Simulation summary

fluorite-type CoSi2 (space group Fm-3m), (110) surface, 5.6 Å film by r²SCAN → surface energy 1.92 J/m²
Pb3SSeTe (space group I4mm), (100) surface, 8.7 Å film by SevenNet-l3i5 (machine-learned potential) → surface energy 0.16 J/m²
scandium indium nitride Sc$_4$InN$_5$ (space group I4/m), (001) surface plane, 4.5 Å slab by PET-OMAD-S (machine-learned potential) → surface energy 1.14 J/m²
mercury zinc sulfide HgZnS$_2$ (space group P3m1), (11$\bar{2}$0) surface plane, 7.9 Å slab by PBEsol → surface energy 0.26 J/m²
simple cubic Ge (001), 10.8 Å slab by RPBE (remark: doubtful: it includes the strain energy of another functional's geometry) → surface energy 0.30 J/m² [experiment: Ge (Fd-3m): surface energy = 1.06 J/m² ({111} implied)]
tantalum tungsten molybdenum nitride TaW$_2$MoN$_4$ (space group P3m1), (11$\bar{2}$0) surface plane, 4.3 Å slab by PET-MAD-S 1.6 (machine-learned potential) → surface energy 2.61 J/m²
wurtzite AlAs (10$\bar{1}$0), 10.4 Å slab by PBE → surface energy 0.62 J/m²
HfTiGeSi3 (space group C2), (100) surface, 8.6 Å film by r²SCAN → surface energy 1.65 J/m²
B1 PbS (001), 17.7 Å slab by LDA (remark: doubtful: it includes the strain energy of another functional's geometry) → surface energy 0.32 J/m²
Ti2GaAl (space group Pmmm), (110) surface, 9.3 Å film by RPBE (remark: doubtful: it includes the strain energy of another functional's geometry) → surface energy 1.47 J/m²
scandium indium sulfide ScInS$_3$ (space group Cm), (010) surface plane, 3.8 Å slab by PBE → surface energy 0.24 J/m²
zirconium titanium nitride Zr$_3$TiN$_2$ (space group Amm2), (010) surface plane, 15.4 Å slab by r²SCAN → surface energy 2.32 J/m²
Co2NiAl (space group I4/mmm), (100) surface, 3.5 Å film by SevenNet-l3i5 (machine-learned potential) → surface energy 2.00 J/m²
Al2 As3 Ga3 P2 (11$\bar{2}$0) (space group R3m), 8.0 Å slab by PBE+D3(BJ) (remark: doubtful: it includes the strain energy of another functional's geometry) → surface energy 0.90 J/m²
As1 I1 Mg2 (11$\bar{2}$0) (space group R3m), 8.8 Å slab by PBE+D3(BJ) (remark: doubtful: it includes the strain energy of another functional's geometry) → surface energy 0.44 J/m²
Ga1 Li1 S1 Se1 (100) (space group Pmn2$_1$), 7.8 Å slab by PBE (remark: doubtful: it includes the strain energy of another functional's geometry) → surface energy 0.28 J/m²
argutite (GeO$_2$), (110) surface plane, 12.5 Å slab by r²SCAN (remark: doubtful: it includes the strain energy of another functional's geometry) → surface energy 1.20 J/m²
magnesium zinc oxide MgZnO$_2$ (space group P3m1), (11$\bar{2}$0) surface plane, 6.6 Å slab by PET-MAD-S 1.6+D3(BJ) (machine-learned potential) → surface energy 1.54 J/m²
NaTl-type LiZn (111) (space group Fd$\bar{3}$m), 14.2 Å slab by PBE → surface energy 0.69 J/m²
titanium niobium boride TiNbB$_2$ (space group Amm2), (010) surface plane, 9.8 Å slab by MACE-MPA-0 (machine-learned potential) → surface energy 3.13 J/m²
rock-salt InSe (space group Fm-3m), (110) surface, 10.5 Å film by LDA (remark: doubtful: it includes the strain energy of another functional's geometry) → surface energy 0.45 J/m²
SiO2 (space group I41/amd), (100) surface, 7.1 Å film by SevenNet-l3i5 (machine-learned potential) → surface energy 0.97 J/m² [experiment: SiO2 (amorphous): mean surface energy = 0.259 J/m² (296 K, heat of solution)]
HfTiO4 (space group P2/c), (001) surface, 10.2 Å film by RPBE (remark: doubtful: it includes the strain energy of another functional's geometry) → surface energy 0.88 J/m²
TiNbRu2 (space group P4/mmm), (110) surface, 4.4 Å film by LDA (remark: doubtful: it includes the strain energy of another functional's geometry) → surface energy 2.68 J/m²